Q: What does r2SCAN give for Ti2Ni3Si (P63/mmc)?
A: The elongation of the equilibrium morphology is 1, the flatness of the equilibrium crystal habit is 1.1, the weighted surface energy γ̄ (Wulff shape) is 2.35 J m⁻², the ΔE_f (5 nm particle) is -0.413 eV atom⁻¹ and the sphericity (Wulff construction) is 0.98.

Task: estimate the r2SCAN result for trigonal ordered Ge₀.₁₂₅Si₀.₈₇₅O₂ (P3₁21) (remark: with most of the surface rearranged).
Answer: elongation of the equilibrium morphology 1, flatness of the equilibrium crystal habit 1.11, proportion of the equilibrium particle surface occupied by the dominant facet type 99 %, weighted surface energy γ̄ (Wulff shape) 1.32 J m⁻², ΔE_f (5 nm particle) -2.703 eV atom⁻¹ and sphericity (Wulff construction) 0.81

Task: estimate the r2SCAN+rVV10 result for tetragonal palladium monotelluride (PdTe) (P4₂/m) (remark: with most of the surface rearranged).
Answer: elongation of the equilibrium morphology 1, flatness of the equilibrium crystal habit 1.04, proportion of the equilibrium particle surface occupied by the dominant facet type 36 %, weighted surface energy γ̄ (Wulff shape) 0.68 J m⁻², ΔE_f (5 nm particle) -0.173 eV atom⁻¹ and sphericity (Wulff construction) 0.97

Q: What does r2SCAN give for cubic EuPd₃O₄ (Pm3̄n)?
A: The elongation of the equilibrium morphology is 1, the flatness of the equilibrium crystal habit is 1, the weighted surface energy γ̄ (Wulff shape) is 1.289 J m⁻², the ΔE_f (5 nm particle) is -1.270 eV atom⁻¹ and the sphericity (Wulff construction) is 0.95.

Q: What does r2SCAN+D4 give for rhombohedral BiSbTe₃ (R3m)?
A: The elongation of the equilibrium morphology is 1.

Task: estimate the r2SCAN result for rhombohedral LaUO₄ (R3̄m).
Answer: elongation of the equilibrium morphology 1.68, flatness of the equilibrium crystal habit 1, proportion of the equilibrium particle surface occupied by the dominant facet type 93 %, weighted surface energy γ̄ (Wulff shape) 0.731 J m⁻² and ΔE_f (5 nm particle) -3.656 eV atom⁻¹

Q: What does r2SCAN give for La5Bi2O12 (C2/m)?
A: The elongation of the equilibrium morphology is 1.25, the flatness of the equilibrium crystal habit is 1.181, the proportion of the equilibrium particle surface occupied by the dominant facet type is 22 %, the weighted surface energy γ̄ (Wulff shape) is 0.61 J m⁻², the ΔE_f (5 nm particle) is -2.711 eV atom⁻¹ and the sphericity (Wulff construction) is 0.92.

Task: estimate the r2SCAN result for orthorhombic W₂Si (Fddd).
Answer: elongation of the equilibrium morphology 1.05, flatness of the equilibrium crystal habit 1.02, proportion of the equilibrium particle surface occupied by the dominant facet type 25.9 %, weighted surface energy γ̄ (Wulff shape) 2.75 J m⁻², ΔE_f (5 nm particle) 0.149 eV atom⁻¹ and sphericity (Wulff construction) 0.96